First-principles data

At the RPBE on rescaled r²SCAN geometries level, a pair of substitutional silver (replacing copper) and interstitial oxygen atoms in cubic Cu in No. 225 (supercell with 108 lattice sites) (remark: not checked against measurements) shows a binding energy of the lowest-energy configuration found (positive = attractive) of 0.105 eV.

According to r²SCAN+rVV10, P42/nmc tetragonal ZrO₂ containing 12.5% cerium on the metal sites (0% biaxial strain relative to the polar phase's (111) plane, lowest-energy orientation for this phase, one Zr₂₈Ce₄O₆₄ SQS cell) has an average dynamical charge of Ce, Born (transverse) of 5.44 e, an average dynamical charge of Zr, Born (transverse) of 5.51 e and an average dynamical charge of O, Born (transverse) of -2.75 e.

According to r²SCAN+rVV10 with HSE06 band edges, a gold substitutional on indium in zinc blende InP in No. 216 (remark: spin-orbit coupling matters here, and is left out; less sure for a partly filled d or f shell) has a (0/-1) acceptor level above the valence band of 0.55 eV, a (0/-1) acceptor level below the conduction band of 0.86 eV, a (-1/-2) double acceptor level above the valence band of 0.97 eV and a (-1/-2) double acceptor level below the conduction band of 0.44 eV.

According to LDA on r²SCAN+rVV10 geometries, a free-standing (011) film of 8 cation layers cut from polar orthorhombic (Pca21) ZrO2 (polar axis c, with 4 H2O taken up on each face and 1 × (H⁺ taken off on the positive face and H⁺ added on the negative face) per 38 Å² cell) (remark: not checked against measurements; some molecules are loosely bound and turn easily; sensitive to the arrangement of H) has an E_vac(P+ face) − E_vac(P− face) of 0.85 eV.

According to optB88-vdW//rev-vdW-DF2, Co(CH2CHCH2)(CO)3 adsorbed on Si-terminated CoSi2(111) (remark: the same calculation in rev-vdW-DF2 missed its lab check; an adsorbed state has a lower form, perhaps behind a barrier) has an E_ads (negative if bound) of -0.69 eV and a formation energy relative to Co(s), CH₄(g), H₂O(g) and H₂(g) of 8.05 eV.

According to r²SCAN+rVV10, Mg-Si co-doped wurtzite AlN with 12.5% Mg and 12.5% Si on the cation sites (cell and ions relaxed to zero stress, single Al₃₆Mg₆Si₆N₄₈ SQS cell) (remark: this method missed its lab check) has a thickness-extensional coupling factor squared, k_t² of 7.0 %.

At the r2SCAN level, a Ge dangling bond (backed by three Ge) near the interface of GeO2 on Ge(001) (model 2) (0.2 Å into the Ge from interface 2, total charge 0, reaction: Ge• + H2 → Ge-H + H) (remark: one path at one site in one model; the released atom ends up bonded, not free; not checked against measurements) shows an E_TS − E_IS of 1.42 eV, an activation energy for the reverse reaction, E_a,r of 1.27 eV and a ΔE = E_final − E_initial of 0.15 eV.

According to r²SCAN + T-matrix and Boltzmann transport, interstitial Na in zinc-blende BP in F-43m (charge +1, no free-carrier scattering, 1e20 defects/cm³) (remark: this method missed its lab check on dopants that give free carriers) has a κ_ph at 300 K for a 20 nm phonon-boundary scattering length of 25.3 W/mK, a κ_ph at 300 K for a 100 nm phonon-boundary scattering length of 57.9 W/mK and a κ_ph at 300 K for a 1000 nm phonon-boundary scattering length of 126 W/mK.